Computed values

formula, symmetry, functional, formation enthalpy [eV/atom]
Hf2SnSiO8, "I-4m2, No. 119", MACE-MPA-0 (machine-learned potential), -2.91